Crystal  Space group  Theory  Calculated energy difference ΔE (absorption onset minus band gap) [eV]  Direct absorption edge (α = 10 μm⁻¹) [eV]  Absorption coefficient at 589 nm from direct transitions [per μm]  Ideal solar cell efficiency η (thickness L = 0.5 μm, direct absorption) [%]
LiNpSeS  R3m  r²SCAN shifted to the HSE06 gap  0.33  1.60  25  23.2
NaMgBi  P4/nmm  r²SCAN+rVV10 shifted to the HSE06 gap  0.17  1.92  14  20.8
Fe7(PO4)6  P-1  r²SCAN+U shifted to the HSE06 gap  0.07  3.45  0.00  18.4
Cs2PtBr4Cl2  I4/mmm  r²SCAN+rVV10 shifted to the HSE06 gap  0.80  3.17  0.00  4.5
YAsS3  Ama2  r²SCAN+rVV10 shifted to the HSE06 gap  0.12  2.88  0.00  13.2
NaInGeTe4  I-4  r²SCAN+rVV10 shifted to the HSE06 gap  0.66  2.45  0.49  13.5
CuAsS2  R-3  r²SCAN shifted to the HSE06 gap  0.25  2.73  1.8  17.7
alpha-K2Hg3Ge2S8  -  r²SCAN+rVV10 shifted to the HSE06 gap  0.93  3.63  0.00  1.8
WBr3Cl  P-1  r²SCAN+U+rVV10 shifted to the HSE06 gap  0.28  1.92  14  22.7
InGa2As3  Cc  r²SCAN+rVV10 shifted to the HSE06 gap  0.07  2.40  6.3  28.8
BiNpO4(OH)2  P-1  r²SCAN shifted to the HSE06 gap  0.58  3.13  0.00  4.8
Ba3GaSb3  Cmce  r²SCAN+rVV10 shifted to the HSE06 gap  0.32  1.62  21  17.5